{"compound": "Nb2Zr4C3N3", "space_group": "P-3m1", "method": "DFT-PBEsol", "formation energy per atom [eV per atom]": -1.32}
{"compound": "HfTi2BaO6", "space_group": "R32", "method": "DFT-PBE", "formation energy per atom [eV per atom]": -2.88}
{"compound": "ordered SnGe0.5Si1.5N4", "space_group": "Pm", "method": "DFT-PBE", "remark": "doubtful", "formation energy per atom [eV per atom]": -0.37}
{"compound": "AlAuNCl", "space_group": "R3m", "method": "r2SCAN+D4", "remark": "doubtful: it includes the strain energy of another functional's geometry", "formation energy per atom [eV per atom]": 0.16}
{"compound": "CuLuNI", "space_group": "P3m1", "method": "DFT-PBEsol", "formation energy per atom [eV per atom]": -0.92}
{"compound": "Sc3Y2N5", "space_group": "R-3m", "method": "PET-OMat-S (machine-learned potential)", "formation energy per atom [eV per atom]": -1.85}
{"compound": "AlGa2As2P", "space_group": "I-4m2", "method": "DFT (r2SCAN)", "remark": "doubtful: it includes the strain energy of another functional's geometry", "formation energy per atom [eV per atom]": -0.52}
{"compound": "SnTiSrPbO6", "space_group": "P4/mmm", "method": "DFT-PBE", "formation energy per atom [eV per atom]": -2.16}
{"compound": "Ge3C", "space_group": "P-6m2", "method": "DFT (LDA)", "formation energy per atom [eV per atom]": 0.60}
{"compound": "CaCo2O4", "space_group": "Pmmn", "method": "DFT (LDA)", "remark": "doubtful: it includes the strain energy of another functional's geometry", "formation energy per atom [eV per atom]": -1.95}
{"compound": "NaLiTaNbO6", "space_group": "R3", "method": "DFT-PBEsol", "formation energy per atom [eV per atom]": -2.64}
{"compound": "Mo2WTaN2", "space_group": "P2_1/m", "method": "DFT-PBE", "remark": "doubtful: it includes the strain energy of another functional's geometry", "formation energy per atom [eV per atom]": -0.44}